{"formula": "zinc-blende GaAs", "sg": "F-43m", "case": "interstitial Si, neutral", "xc": "DFT-r2SCAN", "remark": "its structure depends on the supercell's size", "distance from Si to Ga (the nearest Ga) [Å]": 2.36, "stretching force constant between Si and Ga (the nearest Ga) [eV/Å²]": 8.4, "distance from Si to As (the nearest As) [Å]": 2.37, "stretching force constant between Si and As (the nearest As) [eV/Å²]": 7.2, "distance from Si to Ga (the 2nd nearest Ga) [Å]": 2.40, "stretching force constant between Si and Ga (the 2nd nearest Ga) [eV/Å²]": 7.2}